Calculated properties

With RPBE on r²SCAN geometries, we obtain for the recoil ejection of HfBr from the surface of rearranged form of bare monoclinic HfO2(001), then modified (O replaced by 2 Br: 0.9 per nm²) (kick along the outward normal to the group HfBr as a whole with ligands that it shared with its neighbours, which has 4 Hf-O and 1 Hf-Br bonds to the surface and whose Hf lies 1.93 Å below the highest atom, 1.06 nm² cell at 0 K) (remark: not checked against measurements) an unrelaxed binding energy of HfBr (cost of removal as a neutral unit, all atoms fixed) of 16.61 eV.
Calculations on the recoil ejection of H from the surface of H-terminated Si(111) with an additional 6.9 H per nm² (kick along the outward normal to the H atom, which has 1 H-Si bond to the surface and is outermost, 1.15 nm² cell at 0 K) with HSE06 on r²SCAN geometries (remark: the same calculation in r2SCAN missed its lab check on differences between elements' cohesive energies) yield an unrelaxed removal energy of neutral H (all atoms fixed) of 3.81 eV.